DFT results

h-boron nitride, B monovacancy next to antisite N on the B sublattice, at the measured lattice, charge 0, spin 1/2, about Cs symmetry, nucleus: B with 3 N at 1.40 to 1.46 Å, 2.84 Å from the atom with the most spin; r2SCAN on HSE06 geometries (remark: in a test radical the isotropic part was over 25% off the all-electron value); isotropic component of the boron-11 hyperfine interaction -11.9 MHz; axial part b of the boron-11 hyperfine tensor (where A∥ = a + 2b) 2.68 MHz